## Ba7Zr(BO3)6 (R-3)
r²SCAN results
calculated least direct gap slope with log volume: -2.78 eV
hydrostatic bulk modulus: 56.3 GPa

## Mg2Bi (P4/nmm)
HSE06 results
calculated band gap with spin-orbit coupling: 0.00 eV